crystal & symmetry & system & functional & remark & result & observed \\
\hline
Si & P63/mmc & - & PET-OMAD-S (machine-learned potential) & without LO-TO splitting & top zone-centre optical mode 260 cm⁻¹ & Si (Fd-3m): highest zone-centre phonon = 520 cm⁻¹ (Raman scattering) \\
rhombohedral Co$_3$NiGe$_4$ & R3 & (0001) in-plane biaxial strain of +1.6% & PET-OMAD-S (machine-learned potential) & - & E$_{strain}$ 5.461 meV atom⁻¹; avg. in-plane stress (+ = tension) 4.428 GPa & - \\
monoclinic Al$_2$TaSbO$_8$ & P2 & - & PBE & - & ΔH$_f$ -2.39 eV atom⁻¹ & - \\
CsCl-type IrAl & - & uniaxially strained by -3% along [111], zero transverse strain & MACE-MPA-0 (machine-learned potential) & without LO-TO splitting & top zone-centre optical mode 324 cm⁻¹ & - \\